First-principles data

| crystal | space group | system | method | surface energy [J/m2] |
|---|---|---|---|---|
| orthorhombic PtPdZn2(110) slab | Pmmm, orthorhombic | 4.4 Å thick film | PET-MAD-S 1.6 (machine-learned potential) | 1.37 |
| tetragonal silver monoxide(101) slab | P42/mmc, tetragonal | 5.6 Å thick film | PBEsol | 0.49 |
| hexagonal KSr2AsI2(11-20) slab | P-6m2, hexagonal | 9.0 Å thick film | PET-MAD-S 1.6 (machine-learned potential) | 0.42 |
| monoclinic NbW3Ti2C6(010) slab | C2/m, monoclinic | 4.6 Å thick film | PET-OMAD-S (machine-learned potential) | 3.16 |